crystal & symmetry & method & result \\
\hline
bismuth cobalt oxide Bi$_2$Co$_2$O$_7$ & Fd-3m & r²SCAN+U & site-resolved magnetic moment (Bi) 0.07 Bohr magnetons; site-resolved magnetic moment (Co) 0.19 Bohr magnetons \\
Fe$_4$Pd$_{15}$Pt intermetallic & P4/mmm & DFT (r2SCAN) & site-resolved magnetic moment (Pt) 0.18 Bohr magnetons \\
TiFeRh$_4$Zn$_2$ intermetallic & P4/mmm & DFT (r2SCAN) & site-resolved magnetic moment (Ti) -0.21 Bohr magnetons; site-resolved magnetic moment (Fe) 3.42 Bohr magnetons; site-resolved magnetic moment (Rh) 0.37 Bohr magnetons \\
cerium palladium platinum phosphide Ce$_2$PdPtP$_2$ & P-6m2 & DFT (r2SCAN) & site-resolved magnetic moment (Ce) 0.97 Bohr magnetons; site-resolved magnetic moment (Pd) -0.03 Bohr magnetons; site-resolved magnetic moment (Pt) -0.03 Bohr magnetons \\
sodium lanthanum neptunium telluride Na$_3$LaNp$_2$Te$_6$ & C2/m & r²SCAN+rVV10 & site-resolved magnetic moment (Np) 3.85 Bohr magnetons \\
TiCo6Ga & P4/mmm & DFT (r2SCAN) & site-resolved magnetic moment (Ti) -0.71 Bohr magnetons; site-resolved magnetic moment (Ga) -0.06 Bohr magnetons \\
strontium osmium oxide SrOs$_2$O$_8$ & C2/m & r²SCAN+rVV10 & site-resolved magnetic moment (Os) 0.33 Bohr magnetons \\
Li2TiV3O8 & R-3m & r²SCAN+U & site-resolved magnetic moment (Ti) 0.08 Bohr magnetons; site-resolved magnetic moment (V) 1.31 Bohr magnetons \\